Simulation summary

Formula	Symmetry	Method	Remark	Result
Hf₆B₃N₂	C2/m, #12	r2SCAN	doubtful	length of lattice vector b 9.973 Å
MgH₄O₂Br₂	C2/m, #12	PBEsol	doubtful	length of lattice vector b 8.510 Å
CuMoO4	C2/c	PBEsol	doubtful	length of lattice vector b 6.255 Å
tantalum monophosphide	P2₁/m, #11	r2SCAN	-	length of lattice vector b 4.347 Å; ⟨d_NN⟩ 2.502 Å